* Al2O3-covered, arsenic-terminated In0.5Ga0.5As(001), O vacancy (charge 0; 2.8 Å into the amorphous Al2O3 from the interface; nearest its centre are Al at 1.2 Å, Al at 1.8 Å and Al at 2.2 Å) in a stack: PBEsol on HSE06 geometries (remark: atoms' shifts narrowly missed their lab check; one small model of the interface; the alloy is an ordered stand-in) defect-induced initial-state O 1s core-level shift for one atom 3.2 Å from the defect center -0.49 eV, defect-induced ΔEB(Al 2p) (initial state, one atom 3.3 Å from the defect center, lower of 2 distinct values there) 0.06 eV, defect-induced Al 2p core-level binding energy shift (initial-state approximation, single atom at 3.3 Å from the defect centre, higher-valued of 2 groups there) 0.23 eV, defect-induced initial-state Al 2p core-level shift for one atom 3.5 Å from the defect center 0.00 eV, defect-induced initial-state O 1s core-level shift for one atom 3.5 Å from the defect center -0.01 eV